Calculated properties

When MgScCrS₄ (space group Imma) (600 K) is calculated with r2SCAN meta-GGA, the cutoff frequency for 50% of the phonon heat transport is 54 1/cm and the cutoff frequency for 90% of the phonon heat transport is 150 1/cm. When HoAsS (space group Pnma) (600 K) is calculated with r2SCAN meta-GGA, the cutoff frequency for 50% of the phonon heat transport is 84 1/cm and the cutoff frequency for 90% of the phonon heat transport is 159 1/cm. When fergusonite LuTaO₄ (space group C2/c) (300 K) is calculated with r2SCAN meta-GGA, the cutoff frequency for 50% of the phonon heat transport is 65 1/cm and the cutoff frequency for 90% of the phonon heat transport is 304 1/cm. We ran r2SCAN meta-GGA on V₂GaC MAX phase (600 K) and found that its cutoff frequency for 50% of the phonon heat transport is 144 1/cm and its cutoff frequency for 90% of the phonon heat transport is 268 1/cm. When CuSbAs₂ (space group I4̄2d) (300 K) is calculated with r2SCAN+rVV10, the cutoff frequency for 50% of the phonon heat transport is 42 1/cm and the cutoff frequency for 90% of the phonon heat transport is 87 1/cm. When MnCr2Se2S2 (space group F-43m) (at 600 K) is calculated with r2SCAN meta-GGA, the cutoff frequency for 50% of the phonon heat transport is 44 1/cm and the cutoff frequency for 90% of the phonon heat transport is 102 1/cm. We ran r2SCAN+rVV10 on AgIn₂PSe₂ (space group I4̄m2) (300 K) and found that its cutoff frequency for 50% of the phonon heat transport is 49 1/cm and its cutoff frequency for 90% of the phonon heat transport is 124 1/cm. We ran r2SCAN meta-GGA on MgInAlO4 (space group P4122) (at 300 K) and found that its cutoff frequency for 50% of the phonon heat transport is 75 1/cm and its cutoff frequency for 90% of the phonon heat transport is 195 1/cm. We ran r2SCAN meta-GGA on RuTeSe (space group P2₁3) (300 K) and found that its cutoff frequency for 50% of the phonon heat transport is 75 1/cm and its cutoff frequency for 90% of the phonon heat transport is 158 1/cm. We ran r2SCAN meta-GGA on Ga₃SiCN₃ (space group Pm) (600 K) and found that its cutoff frequency for 50% of the phonon heat transport is 89 1/cm and its cutoff frequency for 90% of the phonon heat transport is 205 1/cm. When MgAs₄ (space group P4₁2₁2) (300 K) is calculated with r2SCAN meta-GGA, the cutoff frequency for 50% of the phonon heat transport is 43 1/cm and the cutoff frequency for 90% of the phonon heat transport is 79 1/cm. We ran r2SCAN+U on Ba4MnSn3O12 (space group Im-3m) (at 600 K) and found that its cutoff frequency for 50% of the phonon heat transport is 66 1/cm and its cutoff frequency for 90% of the phonon heat transport is 230 1/cm.